DFT results

trigonal GaGeCN (P3m1) | hybrid DFT (HSE06) | formation energy from the elements -0.06 eV atom⁻¹
LaB2C2 (P4/mbm) | DFT (r2SCAN) | formation energy from the elements -0.52 eV atom⁻¹
orthorhombic LiCa3C20 (Pmmm) | DFT (r2SCAN) | formation energy from the elements -0.03 eV atom⁻¹
rhombohedral CaCoTi2O6 (R3) | r2SCAN+U | formation energy from the elements -2.93 eV atom⁻¹